DFT results

Task: estimate the DFT-r2SCAN result for LaRuSc (No. 129).
Answer: formation energy -0.40 eV atom⁻¹